formula	space group	theory	remark	CBM effective mass [mₑ]
Pt3S4O2	R3, rhombohedral	LDA	-	0.57
RbNa2As	Fm-3m, cubic	AM05	-	0.05
Mg2Cd2BeTe5	R3m, rhombohedral	GGA-PBEsol	-	0.12
AlInNb2O8	P2	OFR2	-	1.87
CGa4Cl6O	R3m, rhombohedral	HSE06+D3(BJ)	-	0.99
TiSiC2	P-4m2, tetragonal	SCAN	-	0.52
Au2In2SeS3	Cm	LDA	-	0.52
BaSrZrPdO6	F-43m, cubic	GGA-PBEsol	doubtful	0.38
In3P2As	C222	r²SCAN	-	0.05
Li2HfI6	R-3, rhombohedral	r²SCAN	-	1.58
Al2Ga3P3Se3	Pm, monoclinic	HSEsol	-	0.44
Mg4TeS3	P-43m, cubic	r²SCAN	-	0.33
LiLuNiSn	F-43m, cubic	mBJ	-	0.60
CsRhTe2	R-3m, rhombohedral	GGA-PBEsol	-	0.17
Sr5MgSe5S	Cm	GGA-PBEsol	doubtful	0.39
Ba4PoTe3	Pm-3m, cubic	LDA (VWN)	-	0.37
CdGaAsSe	R3m	r2SCAN+rVV10	-	0.05
Mg2ScAl3O8	R-3m, rhombohedral	GGA-PBEsol	-	0.44
InAlO3	R3m	GGA-PBEsol	-	0.26
ZnGa2S2Te2	C2, monoclinic	r²SCAN	-	0.25
ZnH2CdO2Cl2	P3m1, trigonal	GGA-PBEsol	-	0.31
SnGeS4	Pc, monoclinic	TASK	doubtful	1.20
CsNa2ScCl6	R3, rhombohedral	LDA	-	3.72
Au2CuVTe4	P-42m, tetragonal	HISS	doubtful: the k-points may have missed a band edge, or a crossing of bands	1.19